Simulation summary

Task: estimate the r²SCAN+rVV10 result for one Cr atom on free-standing pristine graphene, at 4% biaxial tension (at its deepest site) (remark: the spin state depends on the k-mesh).
Answer: Hirshfeld moment of Cr 5.04 μB and net spin moment 5.36 μB